Relaxed structures from a DFT study of the gas-phase ligand exchange SnCl2 + AlI3 → SnClI + AlClI2

They can include metastable forms and fragments. Learned potentials proposed many of the starting structures.

The products' complex (1 Al, 2 Cl, 3 I and 1 Sn atoms, singlet), relaxed in ωB97X-D3(BJ):
7
pbc="F F F"
Sn 1.029 1.72 1.468
Cl 1.707 -0.574 0.333
Cl 0.622 -0.886 -2.988
Al -0.047 -0.626 -1.025
I -0.738 0.596 3.118
I -1.791 -2.082 -0.137
I -0.782 1.851 -0.768

An intermediate (1 Al, 2 Cl, 3 I and 1 Sn atoms, singlet), relaxed in ωB97X-D3(BJ):
7
pbc="F F F"
Sn 0.973 0.853 2.15
Cl 1.716 -0.576 0.064
Cl -0.471 -0.828 2.921
Al -0.108 -0.117 -1.128
I -0.947 1.9 0.282
I -1.721 -1.939 -0.957
I 0.558 0.707 -3.333
